Al<sub>4</sub>Ga<sub>3</sub>InAs<sub>8</sub> in Pm, neutral As vacancy defect (site 6 of 8), 64-site supercell, all Δμ = 0 relative to the elemental phases | DFT-HSE06 (remark: doubtful: it includes the strain energy of another functional's geometry) | energy of formation 4.65 eV
Al<sub>4</sub>CuNi<sub>3</sub> in Im-3m, neutral Ni vacancy defect, 32-site supercell, all Δμ = 0 relative to the elemental phases | r²SCAN+rVV10 | energy of formation 1.34 eV
(001)-oriented Ru<sub>6</sub>NbTi<sub>5</sub> surface in Immm, t<sub>film</sub> = 6.5 Å | DFT-PBEsol | DOS within ~0.2 eV of E<sub>F</sub> 0.778 states/eV per atom
Mo<sub>4</sub>VSi<sub>10</sub> in I4/mmm | optB88-vdW (remark: doubtful: it includes the strain energy of another functional's geometry) | E<sub>form</sub> -0.31 eV/atom
(010)-oriented AlGaNSb surface in Cc, t<sub>film</sub> = 11.2 Å | DFT-PBEsol | calculated min. direct gap 0.569 eV
CsTi5Se8 in C2/m, As substituting for Se (site 3 of 4), 1 in 16 | DFT-r2SCAN | DOS within ~0.4 eV of E<sub>F</sub> 0.624 states/eV per atom
GeSi<sub>11</sub> in P31m, neutral interstitial Li, 36-atom host supercell, Si-rich regime | LAK (remark: doubtful: it includes the strain energy of another functional's geometry) | energy of formation 0.80 eV
Bi<sub>5</sub>SbSe<sub>2</sub>Te<sub>7</sub> in P1, Br substitutional on Se (next to 6 Bi), 1 out of 4 | SCAN+rVV10 (remark: doubtful) | ΔE<sub>sub</sub> -0.21 eV